Relaxed structures from a DFT study of SiHI2 adsorbed on Si-terminated PtSi(011) (axes b < a < c) precovered with 15.8 Si per nm²

They can include metastable forms and reference structures, such as a clean host or a free molecule. Learned potentials proposed many of the starting structures, and made any amorphous part.

A slab (HI2Pt48Si74), relaxed in rev-vdW-DF2 with the first 48 atoms held:
125
Lattice="13.2958 0 0 -5.9615 11.8844 0 0 0 27.5" pbc="T T F"
Si 6.135 1.099 6
Si 12.101 1.52 6
Si 1.321 4.07 6
Si 7.286 4.491 6
Si -3.494 7.041 6
Si 2.472 7.462 6
Si 4.988 10.012 6
Si -2.342 10.433 6
Pt 3.877 0.831 6.859
Pt 8.06 2.352 6.859
Pt -0.938 3.802 6.859
Pt 3.245 5.323 6.859
Pt 7.544 6.773 6.859
Pt -1.569 8.294 6.859
Pt 2.729 9.744 6.859
Pt 6.912 11.265 6.859
Pt 10.164 0.376 7.21
Pt 1.167 1.826 7.21
Pt 5.35 3.347 7.21
Pt 9.648 4.797 7.21
Pt 0.535 6.318 7.21
Pt 4.834 7.768 7.21
Pt -4.279 9.289 7.21
Pt 0.019 10.739 7.21
Si 7.906 0.108 8.069
Si 10.422 2.658 8.069
Si 3.091 3.079 8.069
Si 5.607 5.629 8.069
Si -1.723 6.051 8.069
Si 0.793 8.601 8.069
Si 6.758 9.022 8.069
Si -4.021 11.572 8.069
Si 4.608 0.151 9.099
Si 7.124 2.701 9.099
Si -0.206 3.122 9.099
Si 2.31 5.672 9.099
Si 8.275 6.093 9.099
Si -2.505 8.643 9.099
Si 3.461 9.065 9.099
Si 5.977 11.615 9.099
Pt 0.567 0.984 9.958
Pt 4.866 2.433 9.958
Pt 9.049 3.955 9.958
Pt 0.051 5.405 9.958
Pt 4.234 6.926 9.958
Pt 8.533 8.376 9.958
Pt -0.58 9.897 9.958
Pt 3.719 11.347 9.958
Pt 6.963 0.462 10.321
Pt 11.153 1.96 10.279
Pt 2.135 3.424 10.323
Pt 6.339 4.931 10.257
Pt 1.512 7.909 10.279
Pt -3.294 10.872 10.259
Pt -2.667 6.386 10.358
Pt 5.817 9.366 10.363
Si 2.895 1.288 11.066
Si -1.902 4.248 11.127
Si 6.589 7.213 11.102
Si 1.754 10.205 11.103
Si 8.889 1.712 11.199
Si 4.076 4.67 11.186
Si -0.755 7.661 11.216
Si 7.745 10.612 11.22
Si 5.566 1.659 12.197
Si 0.746 4.585 12.192
Si 3.281 7.2 12.208
Si 9.287 7.551 12.223
Si -1.488 10.197 12.219
Si 4.395 10.53 12.206
Si -0.336 1.211 12.268
Si 8.153 4.254 12.27
Pt 10.587 0.913 12.932
Pt 5.734 3.919 12.938
Pt 0.913 6.852 12.918
Pt -3.864 9.846 12.933
Pt 0.48 11.507 13.107
Pt 3.597 0.411 13.183
Pt 1.606 2.566 13.169
Pt 5.225 8.453 13.178
Pt 2.454 9.312 13.243
Pt -1.159 3.368 13.291
Pt 10.111 5.553 13.299
Pt 7.27 6.327 13.277
Pt 7.944 2.119 13.5
Pt 3.085 5.06 13.477
Pt -1.623 8.115 13.563
Pt 6.757 10.878 13.587
Si 3.868 2.728 14.044
Si 7.623 8.603 14.082
Si -0.883 5.736 14.162
Si 2.731 11.676 14.174
Si 1.394 0.244 14.276
Si 9.943 3.24 14.309
Si 5.03 6.226 14.268
Si 0.278 9.385 14.37
Si 11.271 0.251 15.338
Si 1.556 6.175 15.354
Si -2.939 9.377 15.43
Si 6.596 3.093 15.521
Si -1.105 2.396 15.642
Si 7.043 5.418 15.639
Si -2.238 11.607 15.633
Si 1.246 2.144 15.695
Si 2.301 8.441 15.653
Si 4.665 8.438 15.676
Si 0.155 11.687 15.664
Si 10.419 5.465 15.812
Si 3.375 4.895 16.119
Si 6.315 10.109 16.097
Si 8.469 1.872 16.187
Si -1.154 8.053 16.21
Si 4.337 2.722 16.313
Si 8.299 8.768 16.338
Si 3.207 11.503 16.476
Si -0.548 5.767 16.638
Si 5.125 6.369 16.74
Si 10.318 3.306 16.804
Si 0.593 9.587 16.822
Si 8.652 6.545 16.924
Si 2.824 1.177 17.311
Si 8.785 6.28 19.239
H 8.829 4.893 19.786
I -2.409 7.409 19.915
I 6.834 7.425 20.237

A slab (HI2Pt48Si74), relaxed in rev-vdW-DF2 with the first 48 atoms held:
125
Lattice="13.2958 0 0 -5.9615 11.8844 0 0 0 27.5" pbc="T T F"
Si 6.135 1.099 6
Si 12.101 1.52 6
Si 1.321 4.07 6
Si 7.286 4.491 6
Si -3.494 7.041 6
Si 2.472 7.462 6
Si 4.988 10.012 6
Si -2.342 10.433 6
Pt 3.877 0.831 6.859
Pt 8.06 2.352 6.859
Pt -0.938 3.802 6.859
Pt 3.245 5.323 6.859
Pt 7.544 6.773 6.859
Pt -1.569 8.294 6.859
Pt 2.729 9.744 6.859
Pt 6.912 11.265 6.859
Pt 10.164 0.376 7.21
Pt 1.167 1.826 7.21
Pt 5.35 3.347 7.21
Pt 9.648 4.797 7.21
Pt 0.535 6.318 7.21
Pt 4.834 7.768 7.21
Pt -4.279 9.289 7.21
Pt 0.019 10.739 7.21
Si 7.906 0.108 8.069
Si 10.422 2.658 8.069
Si 3.091 3.079 8.069
Si 5.607 5.629 8.069
Si -1.723 6.051 8.069
Si 0.793 8.601 8.069
Si 6.758 9.022 8.069
Si -4.021 11.572 8.069
Si 4.608 0.151 9.099
Si 7.124 2.701 9.099
Si -0.206 3.122 9.099
Si 2.31 5.672 9.099
Si 8.275 6.093 9.099
Si -2.505 8.643 9.099
Si 3.461 9.065 9.099
Si 5.977 11.615 9.099
Pt 0.567 0.984 9.958
Pt 4.866 2.433 9.958
Pt 9.049 3.955 9.958
Pt 0.051 5.405 9.958
Pt 4.234 6.926 9.958
Pt 8.533 8.376 9.958
Pt -0.58 9.897 9.958
Pt 3.719 11.347 9.958
Pt 6.955 0.451 10.28
Pt 11.147 1.955 10.301
Pt 2.112 3.393 10.281
Pt 6.351 4.934 10.299
Pt -2.69 6.363 10.289
Pt 1.523 7.902 10.302
Pt 5.813 9.366 10.342
Pt -3.304 10.864 10.296
Si 2.905 1.282 11.116
Si 8.885 1.696 11.132
Si -1.914 4.245 11.128
Si 4.073 4.644 11.061
Si 6.561 7.222 11.14
Si -0.745 7.635 11.107
Si 1.755 10.205 11.117
Si 7.744 10.617 11.175
Si -0.376 1.283 12.202
Si 0.745 4.66 12.207
Si 9.27 7.582 12.181
Si -1.555 10.238 12.183
Si 4.38 10.528 12.205
Si 5.605 1.831 12.294
Si 8.046 4.238 12.273
Si 3.329 7.214 12.27
Pt 10.615 0.892 13.002
Pt 0.963 6.89 13.044
Pt -3.87 9.851 13.041
Pt 0.411 11.52 13.035
Pt 1.558 2.569 13.072
Pt 10.076 5.487 13.117
Pt 5.306 8.521 13.211
Pt 3.579 0.471 13.277
Pt -1.174 3.414 13.311
Pt 3.161 4.932 13.267
Pt 7.314 6.361 13.318
Pt -1.705 8.003 13.306
Pt 2.464 9.323 13.297
Pt 8.021 2.014 13.377
Pt 6.812 10.988 13.442
Pt 5.959 3.832 13.856
Si 7.623 8.652 14.12
Si 0.16 9.326 14.122
Si 3.807 2.752 14.211
Si 9.898 3.247 14.244
Si -0.972 5.769 14.173
Si 4.983 6.228 14.2
Si 2.697 11.627 14.193
Si 1.308 0.446 14.356
Si -0.41 11.866 15.339
Si 11.155 0.153 15.383
Si 1.098 6.446 15.548
Si -3.478 9.451 15.543
Si 5.869 9.693 15.545
Si 0.99 2.677 15.602
Si 11.942 2.377 15.682
Si 10.135 5.489 15.691
Si 2.06 8.655 15.71
Si 2.645 4.731 15.806
Si 8.023 6.539 15.79
Si -2.743 11.639 15.774
Si 6.028 2.413 15.921
Si -1.536 8.244 15.903
Si 8.325 1.873 16.029
Si 6.357 4.923 16.141
Si 4.436 6.246 16.507
Si 3.102 11.557 16.515
Si 3.687 2.695 16.632
Si 7.843 8.751 16.648
Si 0.155 9.83 16.568
Si -1.032 6.083 16.733
Si 10.046 3.367 16.76
Si 4.163 8.596 16.782
Si 1.991 1.165 17.245
Si 4.203 9.39 18.997
I 5.902 11.192 19.274
H 2.909 9.918 19.521
I 4.84 7.464 20.437

A slab (HI2Pt48Si74), relaxed in rev-vdW-DF2 with the first 48 atoms held:
125
Lattice="13.2958 0 0 -5.9615 11.8844 0 0 0 27.5" pbc="T T F"
Si 6.135 1.099 6
Si 12.101 1.52 6
Si 1.321 4.07 6
Si 7.286 4.491 6
Si -3.494 7.041 6
Si 2.472 7.462 6
Si 4.988 10.012 6
Si -2.342 10.433 6
Pt 3.877 0.831 6.859
Pt 8.06 2.352 6.859
Pt -0.938 3.802 6.859
Pt 3.245 5.323 6.859
Pt 7.544 6.773 6.859
Pt -1.569 8.294 6.859
Pt 2.729 9.744 6.859
Pt 6.912 11.265 6.859
Pt 10.164 0.376 7.21
Pt 1.167 1.826 7.21
Pt 5.35 3.347 7.21
Pt 9.648 4.797 7.21
Pt 0.535 6.318 7.21
Pt 4.834 7.768 7.21
Pt -4.279 9.289 7.21
Pt 0.019 10.739 7.21
Si 7.906 0.108 8.069
Si 10.422 2.658 8.069
Si 3.091 3.079 8.069
Si 5.607 5.629 8.069
Si -1.723 6.051 8.069
Si 0.793 8.601 8.069
Si 6.758 9.022 8.069
Si -4.021 11.572 8.069
Si 4.608 0.151 9.099
Si 7.124 2.701 9.099
Si -0.206 3.122 9.099
Si 2.31 5.672 9.099
Si 8.275 6.093 9.099
Si -2.505 8.643 9.099
Si 3.461 9.065 9.099
Si 5.977 11.615 9.099
Pt 0.567 0.984 9.958
Pt 4.866 2.433 9.958
Pt 9.049 3.955 9.958
Pt 0.051 5.405 9.958
Pt 4.234 6.926 9.958
Pt 8.533 8.376 9.958
Pt -0.58 9.897 9.958
Pt 3.719 11.347 9.958
Pt 6.947 0.448 10.293
Pt 11.166 1.953 10.275
Pt 2.115 3.41 10.293
Pt 6.342 4.912 10.337
Pt -2.679 6.382 10.307
Pt 1.512 7.903 10.307
Pt -3.312 10.867 10.279
Pt 5.825 9.357 10.385
Si 2.894 1.286 11.053
Si 8.905 1.693 11.093
Si -1.909 4.251 11.107
Si 4.081 4.66 11.087
Si 1.753 10.203 11.099
Si 6.581 7.208 11.186
Si -0.751 7.647 11.17
Si 7.728 10.624 11.247
Si -0.367 1.237 12.239
Si 5.583 1.756 12.239
Si 0.726 4.64 12.205
Si 3.315 7.184 12.248
Si 9.268 7.602 12.198
Si -1.533 10.219 12.197
Si 4.416 10.515 12.214
Si 8.109 4.307 12.258
Pt 10.607 0.908 12.946
Pt 0.947 6.872 13.013
Pt -3.894 9.861 12.973
Pt 1.551 2.555 13.089
Pt 10.097 5.536 13.136
Pt 0.426 11.519 13.064
Pt 3.577 0.454 13.17
Pt 2.435 9.334 13.24
Pt 8.005 2.031 13.294
Pt -1.185 3.406 13.28
Pt 3.125 4.949 13.274
Pt 5.199 8.445 13.256
Pt 5.931 3.932 13.356
Pt 7.352 6.486 13.43
Pt -1.676 8.062 13.415
Pt 6.757 10.973 13.632
Si 3.85 2.731 14.079
Si 2.697 11.664 14.137
Si 9.887 3.252 14.201
Si -0.955 5.757 14.183
Si 7.62 8.754 14.248
Si 5.061 6.082 14.254
Si 0.181 9.39 14.271
Si 1.383 0.424 14.384
Si 11.185 0.279 15.381
Si -3.269 9.392 15.449
Si 1.231 6.384 15.483
Si -0.106 11.784 15.538
Si -2.497 11.581 15.626
Si 12.011 2.469 15.668
Si 1.099 2.656 15.666
Si 6.254 3.232 15.744
Si 10.134 5.513 15.702
Si 4.46 8.447 15.672
Si 2.11 8.602 15.722
Si 2.746 4.646 15.812
Si 8.021 6.568 15.838
Si 8.198 1.906 15.927
Si -1.401 8.123 16.024
Si 6.193 10.042 16.03
Si 4.017 2.661 16.43
Si 3.074 11.602 16.472
Si 4.487 6.253 16.58
Si 10.013 3.351 16.674
Si -0.904 5.887 16.68
Si 8.139 8.771 16.727
Si 0.279 9.709 16.725
Si 6.543 5.214 17.003
Si 2.321 1.122 17.155
Si 7.14 4.808 19.237
I 7.203 2.35 19.61
I 9.338 5.858 19.733
H 6.2 5.344 20.264

A slab (HI2Pt48Si74), relaxed in rev-vdW-DF2 with the first 48 atoms held:
125
Lattice="13.2958 0 0 -5.9615 11.8844 0 0 0 27.5" pbc="T T F"
Si 6.135 1.099 6
Si 12.101 1.52 6
Si 1.321 4.07 6
Si 7.286 4.491 6
Si -3.494 7.041 6
Si 2.472 7.462 6
Si 4.988 10.012 6
Si -2.342 10.433 6
Pt 3.877 0.831 6.859
Pt 8.06 2.352 6.859
Pt -0.938 3.802 6.859
Pt 3.245 5.323 6.859
Pt 7.544 6.773 6.859
Pt -1.569 8.294 6.859
Pt 2.729 9.744 6.859
Pt 6.912 11.265 6.859
Pt 10.164 0.376 7.21
Pt 1.167 1.826 7.21
Pt 5.35 3.347 7.21
Pt 9.648 4.797 7.21
Pt 0.535 6.318 7.21
Pt 4.834 7.768 7.21
Pt -4.279 9.289 7.21
Pt 0.019 10.739 7.21
Si 7.906 0.108 8.069
Si 10.422 2.658 8.069
Si 3.091 3.079 8.069
Si 5.607 5.629 8.069
Si -1.723 6.051 8.069
Si 0.793 8.601 8.069
Si 6.758 9.022 8.069
Si -4.021 11.572 8.069
Si 4.608 0.151 9.099
Si 7.124 2.701 9.099
Si -0.206 3.122 9.099
Si 2.31 5.672 9.099
Si 8.275 6.093 9.099
Si -2.505 8.643 9.099
Si 3.461 9.065 9.099
Si 5.977 11.615 9.099
Pt 0.567 0.984 9.958
Pt 4.866 2.433 9.958
Pt 9.049 3.955 9.958
Pt 0.051 5.405 9.958
Pt 4.234 6.926 9.958
Pt 8.533 8.376 9.958
Pt -0.58 9.897 9.958
Pt 3.719 11.347 9.958
Pt 6.956 0.45 10.278
Pt 11.147 1.955 10.3
Pt 2.112 3.393 10.28
Pt 6.35 4.933 10.299
Pt -2.691 6.362 10.29
Pt 1.524 7.9 10.302
Pt 5.812 9.366 10.344
Pt -3.304 10.864 10.296
Si 2.905 1.282 11.116
Si 8.885 1.696 11.129
Si -1.914 4.245 11.127
Si 4.072 4.645 11.061
Si 6.561 7.222 11.14
Si -0.744 7.635 11.104
Si 1.757 10.203 11.124
Si 7.743 10.617 11.174
Si -0.376 1.286 12.201
Si 0.744 4.664 12.21
Si 9.266 7.582 12.181
Si -1.553 10.236 12.185
Si 4.379 10.531 12.206
Si 5.604 1.828 12.293
Si 8.044 4.241 12.272
Si 3.325 7.218 12.27
Pt 10.616 0.895 13
Pt 0.962 6.898 13.05
Pt -3.87 9.852 13.043
Pt 0.414 11.518 13.033
Pt 1.558 2.571 13.072
Pt 10.073 5.486 13.117
Pt 5.302 8.523 13.213
Pt 3.58 0.471 13.277
Pt -1.173 3.416 13.31
Pt 3.159 4.935 13.266
Pt 7.312 6.365 13.32
Pt -1.713 7.996 13.298
Pt 2.469 9.328 13.315
Pt 8.019 2.014 13.372
Pt 6.812 10.99 13.438
Pt 5.957 3.832 13.851
Si 7.621 8.656 14.12
Si 0.158 9.316 14.112
Si 3.806 2.753 14.208
Si 9.895 3.247 14.241
Si -0.971 5.77 14.175
Si 4.98 6.23 14.2
Si 2.701 11.635 14.199
Si 1.308 0.447 14.355
Si -0.413 11.869 15.334
Si 11.148 0.152 15.383
Si 1.105 6.461 15.55
Si -3.477 9.453 15.542
Si 5.864 9.692 15.545
Si 0.987 2.678 15.601
Si 11.939 2.376 15.68
Si 10.135 5.49 15.691
Si 2.074 8.672 15.732
Si 2.639 4.731 15.801
Si 8.023 6.541 15.788
Si -2.744 11.641 15.775
Si 6.028 2.413 15.916
Si -1.536 8.241 15.899
Si 8.325 1.87 16.028
Si 6.358 4.922 16.134
Si 4.434 6.243 16.506
Si 3.098 11.555 16.521
Si 3.687 2.696 16.627
Si 7.844 8.755 16.646
Si 0.149 9.83 16.551
Si -1.029 6.08 16.728
Si 10.044 3.366 16.757
Si 4.176 8.598 16.813
Si 1.99 1.169 17.244
Si 4.355 9.262 19.072
I 5.811 11.265 19.32
H 4.995 8.221 19.933
I 2.11 9.637 20.041

A slab (Pt48Si73), relaxed in rev-vdW-DF2 with the first 48 atoms held:
121
Lattice="13.2958 0 0 -5.9615 11.8844 0 0 0 27.5" pbc="T T F"
Si 6.135 1.099 6
Si 12.101 1.52 6
Si 1.321 4.07 6
Si 7.286 4.491 6
Si -3.494 7.041 6
Si 2.472 7.462 6
Si 4.988 10.012 6
Si -2.342 10.433 6
Pt 3.877 0.831 6.859
Pt 8.06 2.352 6.859
Pt -0.938 3.802 6.859
Pt 3.245 5.323 6.859
Pt 7.544 6.773 6.859
Pt -1.569 8.294 6.859
Pt 2.729 9.744 6.859
Pt 6.912 11.265 6.859
Pt 10.164 0.376 7.21
Pt 1.167 1.826 7.21
Pt 5.35 3.347 7.21
Pt 9.648 4.797 7.21
Pt 0.535 6.318 7.21
Pt 4.834 7.768 7.21
Pt -4.279 9.289 7.21
Pt 0.019 10.739 7.21
Si 7.906 0.108 8.069
Si 10.422 2.658 8.069
Si 3.091 3.079 8.069
Si 5.607 5.629 8.069
Si -1.723 6.051 8.069
Si 0.793 8.601 8.069
Si 6.758 9.022 8.069
Si -4.021 11.572 8.069
Si 4.608 0.151 9.099
Si 7.124 2.701 9.099
Si -0.206 3.122 9.099
Si 2.31 5.672 9.099
Si 8.275 6.093 9.099
Si -2.505 8.643 9.099
Si 3.461 9.065 9.099
Si 5.977 11.615 9.099
Pt 0.567 0.984 9.958
Pt 4.866 2.433 9.958
Pt 9.049 3.955 9.958
Pt 0.051 5.405 9.958
Pt 4.234 6.926 9.958
Pt 8.533 8.376 9.958
Pt -0.58 9.897 9.958
Pt 3.719 11.347 9.958
Pt 6.946 0.449 10.296
Pt 11.167 1.95 10.275
Pt 2.116 3.416 10.295
Pt 6.34 4.911 10.323
Pt -2.679 6.384 10.306
Pt 1.516 7.9 10.308
Pt -3.31 10.87 10.28
Pt 5.825 9.362 10.381
Si 2.892 1.289 11.055
Si 8.907 1.69 11.091
Si -1.911 4.25 11.102
Si 4.087 4.654 11.099
Si 1.753 10.202 11.097
Si 6.577 7.209 11.168
Si -0.743 7.639 11.17
Si 7.73 10.623 11.249
Si -0.37 1.234 12.243
Si 5.572 1.743 12.242
Si 0.721 4.644 12.213
Si 9.264 7.597 12.197
Si -1.534 10.207 12.199
Si 4.425 10.511 12.216
Si 8.111 4.289 12.256
Si 3.324 7.186 12.255
Pt 10.602 0.905 12.953
Pt 0.951 6.872 13.031
Pt -3.897 9.855 12.972
Pt 1.548 2.559 13.086
Pt 10.093 5.527 13.133
Pt 0.42 11.505 13.068
Pt 3.57 0.44 13.168
Pt 2.447 9.328 13.233
Pt 7.989 2.016 13.287
Pt -1.202 3.401 13.269
Pt 5.92 3.933 13.308
Pt 3.125 4.95 13.283
Pt 5.21 8.454 13.284
Pt 7.348 6.467 13.381
Pt -1.686 8.046 13.405
Pt 6.762 10.971 13.629
Si 3.855 2.723 14.075
Si 2.698 11.653 14.137
Si 9.866 3.245 14.197
Si -0.962 5.746 14.189
Si 5.084 6.073 14.226
Si 7.62 8.725 14.228
Si 0.189 9.357 14.25
Si 1.378 0.435 14.39
Si 11.171 0.274 15.394
Si -3.267 9.349 15.446
Si 1.265 6.391 15.507
Si -0.106 11.766 15.543
Si 1.079 2.696 15.647
Si -2.502 11.551 15.619
Si 11.976 2.474 15.678
Si 10.033 5.537 15.687
Si 4.492 8.404 15.727
Si 2.15 8.607 15.715
Si 6.248 3.412 15.822
Si 2.824 4.69 15.849
Si 8.078 1.884 15.893
Si 7.83 6.45 15.901
Si -1.399 8.074 16.014
Si 6.197 10.036 16.01
Si 4.021 2.651 16.413
Si 3.052 11.606 16.473
Si 9.938 3.347 16.641
Si -0.896 5.822 16.635
Si 4.691 6.185 16.552
Si 8.109 8.709 16.667
Si 0.28 9.672 16.698
Si 2.292 1.12 17.114
Si 6.631 5.137 17.444
